DFT results

When NiSiTe in Pca2_1 is calculated with DFT-r2SCAN, the Fermi-level density of states is 0.12 per eV per atom.